Simulation summary

Calculations on Rh_5/ML-WS2 (ML = monolayer) (lowest flat-lying form) with r²SCAN+rVV10 (remark: the flat form isn't level) yield a r_min(Rh-Rh) within the cluster of 2.48 Å, a min. distance to a surface sulfur atom of 2.18 Å, a total Bader charge of the cluster of 0.50 e, a net Hirshfeld spin moment of the cluster of 2.6 Bohr magnetons and an E_adh (vs. isolated cluster at its as-adsorbed geometry, positive if bound) of 6.44 eV.
With LAK on r²SCAN geometries, we obtain for an O atom (bonded to 2 In and 2 Zn; 3.81 Å from the defect) at interstitial H (charge +1; as a hydroxyl; nearest metals Ga at 2.4 Å, In at 2.7 Å, In at 2.8 Å, Ga at 2.9 Å and Zn at 3.0 Å) in amorphous 2:1:1 indium-gallium-zinc oxide (remark: such values missed their lab check; a learned potential made the glass) a ¹⁷O quadrupolar coupling constant C_Q of -2.46 MHz.